Simulation summary

reaction CH$_3$CH$_2$OH* + F* → CH$_3$CH$_2$O* + HF* on Mo(110) precovered with 10.7 F per nm², supercell area of 1.12 nm² by RPBE//rev-vdW-DF2 (remark: an adsorbed state may be short-lived; the layer has a lower arrangement that the search missed) -> transition-state energy relative to the separately adsorbed products 0.63 eV